DFT results

Tb7BiO12 (#205) | HSE06 (remark: 4f moments left out) | magnetic moment 0.00 μB per atom
MgIr2Si (Fm-3m) | BEEF-vdW | magnetic moment 0.00 μB per atom
2H-molybdenum(IV) telluride | vdW-DF-cx | magnetic moment 0.00 μB per atom
Nd6U12Pt23 (#147) | r2SCAN (remark: 4f moments left out) | magnetic moment 0.77 μB per atom
ZrNb2S7 (#11) | r²SCAN+rVV10 (remark: the magnetic order is undecided) | magnetic moment 0.16 μB per atom
Hf2PtAuAlN (#156) | r2SCAN | magnetic moment 0.00 μB per atom
AgInHfS4 (#10) | r²SCAN+rVV10 | magnetic moment 0.00 μB per atom
Cs2SnTe4 (#62) | PBEsol | magnetic moment 0.00 μB per atom
RbAu (rubidium auride) (#63) | optB86b-vdW | magnetic moment 0.00 μB per atom
Ta3Au2N2 (#194) | r2SCAN | magnetic moment 0.00 μB per atom
hexagonal Sb2Te (P-3m1) | r²SCAN+D4 | magnetic moment 0.00 μB per atom
BAs3O6 (P1) | HSE06 | magnetic moment 0.00 μB per atom
Cs2W3O8F4 (#5) | r²SCAN+rVV10 | magnetic moment 0.00 μB per atom
CaScS2 (#166) | PBEsol | magnetic moment 0.00 μB per atom
ZrFeAl (Imma) | r2SCAN | magnetic moment 0.47 μB per atom
Sr5In (Cmcm) | r2SCAN | magnetic moment 0.17 μB per atom